DFT results

| formula | symmetry | system | method | remark | surface energy per unit area [J/m^2] | observed |
|---|---|---|---|---|---|---|
| rubidium graphite (RbC₈) | P6/mmm | (10-10) facet, 4.3 Å thick film | MACE-MPA-0 (machine-learned potential) | - | 2.17 | - |
| BaSrF₂I₂ | P2₁/m | (010) facet, 4.6 Å thick film | GGA-PBEsol | - | 0.28 | - |
| gold (Au) | Fm-3m | (001) facet, 8.2 Å thick film | GGA-PBE | doubtful: it includes the strain energy of another functional's geometry | 0.90 | Au (fcc, Fm-3m): mean surface energy = 1.4 J/m² |
| Ruddlesden-Popper barium orthoplumbate | - | (001) facet, 6.6 Å thick film | PET-OMAD-S (machine-learned potential) | - | 0.61 | - |
| rock-salt sodium chloride | Fm-3m | (110) facet, 12.1 Å thick film | PBE+D3(BJ) | doubtful: it includes the strain energy of another functional's geometry | 0.48 | NaCl (Fm-3m): surface energy = 0.3 J/m² (experimental) |
| NiCuAl₃ | P3m1 | (11-20) facet, 4.1 Å thick film | GGA-PBE | - | 1.36 | - |
| WMo₂AlN₄ | Cm | (010) facet, 4.6 Å thick film | GGA-PBE | - | 1.20 | - |
| Ta | Im-3m | (001) surface, 14.8 Å film | r²SCAN | doubtful: it includes the strain energy of another functional's geometry | 2.64 | Ta (bcc, Im-3m): mean surface energy = 2.8 J/m² |
| ordered PbS₀.₅Se₀.₅ | P2/m | (110) facet, 7.4 Å thick film | PET-OMat-S (machine-learned potential) | - | 0.33 | - |
| Ti₂CuAl | Pmmm | (110) facet, 9.3 Å thick film | GGA-PBE | - | 1.71 | - |
| gamma-titanium aluminide | - | (110) facet, 6.0 Å thick film | DFT-LDA | - | 1.99 | - |
| ScNbCo₂Sb₂ | R3m | (11-20) facet, 6.3 Å thick film | MACE-MPA-0 (machine-learned potential) | - | 1.49 | - |
| Ru₂FePb | Fm-3m | (110) facet, 6.6 Å thick film | PET-OMat-S (machine-learned potential) | - | 1.39 | - |
| Co₂HfSi₂ | I4/mmm | (100) facet, 7.5 Å thick film | optB86b-vdW | doubtful: it includes the strain energy of another functional's geometry | 2.89 | - |
| silver (Ag) | Fm-3m | (001) facet, 10.1 Å thick film | SCC-DFTB (tight binding) | - | 1.20 | Ag (Fm-3m): mean surface energy = 1.14 J/m² (crystal-vapour) |
| ordered In₀.₅Ga₀.₅Sb | P3m1 | (11-20) facet, 4.5 Å thick film | r2SCAN+D4 | doubtful: it includes the strain energy of another functional's geometry | 0.43 | - |
| ordered Ge₀.₅Si₀.₅O₂ | Cmmm | (100) facet, 6.1 Å thick film | PBEsol+D3(BJ) | doubtful: it includes the strain energy of another functional's geometry | 1.54 | - |
| K₂CdSiSe₄ | I-4 | (100) facet, 7.5 Å thick film | DFT-LDA | doubtful: it includes the strain energy of another functional's geometry | 0.28 | - |
| cubic VFeSb | - | (110) facet, 6.1 Å thick film | DFT-LDA | doubtful: it includes the strain energy of another functional's geometry | 2.38 | - |
| SnCd₂F₆ | I4/mmm | (100) facet, 5.9 Å thick film | optB88-vdW | doubtful: it includes the strain energy of another functional's geometry | 0.59 | - |
| ZnSiS₃ | Cc | (010) facet, 16.7 Å thick film | GGA-PBEsol | - | 0.51 | - |
| dihafnium sulfide (Hf₂S) | P6₃/mmc | (10-10) facet, 5.8 Å thick film | PET-OMAD-S (machine-learned potential) | - | 1.99 | - |
| zinc-blende ZnS | - | (110) facet, 15.2 Å thick film | Stillinger-Weber (force field) | - | 1.19 | - |
| iridium ditelluride (IrTe₂) | P-3m1 | (10-11) facet, 8.6 Å thick film | DFT-LDA | - | 0.79 | - |